Calculated properties

* La6MoS12 (R-3): PBEsol (remark: doubtful) electron effective mass m* 0.89 m0
* GaInS2 (#160): PBEsol (remark: doubtful) electron effective mass m* 0.37 m0
* TiSi4C5 (#44): PBEsol electron effective mass m* 0.38 m0
* Cd4HgS4Te (#119): AM05+U (remark: doubtful: the gap is so narrow that the bands may be inverted) electron effective mass m* 0.06 m0
* Rb2I2BrCl (#2), (2,2) superlattice: PBEsol electron effective mass m* 0.71 m0
* FrLuSe2 (#166): PBEsol electron effective mass m* 0.40 m0
* Sn2AlTaO6 (#148): r2SCAN (remark: doubtful) electron effective mass m* 0.55 m0
* AgAlSnTeS3 (P1): r2SCAN electron effective mass m* 0.26 m0
* CdBe2Zn2Se5 (R3m): PBEsol electron effective mass m* 0.13 m0
* Hf3Si3N8 (#166): r2SCAN electron effective mass m* 0.50 m0
* Ba2SrBr6 (#189): r2SCAN electron effective mass m* 0.55 m0
* NaAg3SnSe4 (#215): MS1 (remark: doubtful) electron effective mass m* 0.28 m0
* NaRa2O6I (Fm-3m): HSE06 electron effective mass m* 0.43 m0
* CsSnH (#40): HSE06 electron effective mass m* 0.26 m0
* La2Hf2O5Se2 (#139): PBEsol electron effective mass m* 0.58 m0
* CdZrSeO6 (P312): LAK electron effective mass m* 0.37 m0
* Na4H2O2BrCl (#6): AM05 electron effective mass m* 0.39 m0
* MgThBr6 (C2/m): rVV10 electron effective mass m* 1.41 m0
* Cu2SiS3 (Imm2): r2SCAN electron effective mass m* 0.40 m0
* Ga4Al3PAs6 (#160): r2SCAN electron effective mass m* 0.09 m0
* AuBiS2 (#166): r2SCAN+D4 electron effective mass m* 0.26 m0
* SnZr2S2Se4 (#5): HSE06+D3(BJ) electron effective mass m* 0.38 m0
* HgZn2S2Se (#44): GLLB-SC electron effective mass m* 0.12 m0
* SrBe2As2 (#139): r2SCAN electron effective mass m* 0.53 m0
* InGa3P2Sb2 (#5): r2SCAN electron effective mass m* 0.07 m0
* LuTaSe4 (#13): r2SCAN+D3(BJ) electron effective mass m* 1.24 m0
* Sn6STe5 (#12): optB88-vdW (remark: doubtful: the gap is so narrow that the bands may be inverted) electron effective mass m* 0.10 m0
* AlVO4 (C2/m): r2SCAN-L (remark: doubtful) electron effective mass m* 3.16 m0
* MgCd2ZnS3O (Pm): rMS-RPBEl electron effective mass m* 0.19 m0
* LiGaC (#216): TM electron effective mass m* 0.29 m0
* Co2AsPO8 (#2): HSE06+D3(BJ) electron effective mass m* 1.13 m0
* AgInGeTe4 (#82): PBEsol+D3 (remark: doubtful: the gap is so narrow that the bands may be inverted) electron effective mass m* 0.06 m0